Simulation summary

Compound & Space group & Functional & E$_{form}$ [eV per atom] \\
\hline
GeSb2S7 & P1 & r²SCAN+rVV10 & -0.2 \\
ScNiAg$_{3}$Bi$_{3}$ & I4/mmm, No. 139 & r²SCAN+rVV10 & -0.1 \\